Computed values

rev-vdW-DF2 gives the reaction Cu(P(CH3)3)* → Cu* + P(CH3)3* on Al-terminated θ-CuAl2(001) a Cu-P bond length in the transition state (breaking bond) of 2.78 angstrom, an imaginary frequency of the transition state (magnitude, rigid slab) of 41 cm-1, a Q$_{ads}$^TS (Bader, net) of -1.00 e and a ZPE difference between transition state and initial state of -0.03 eV.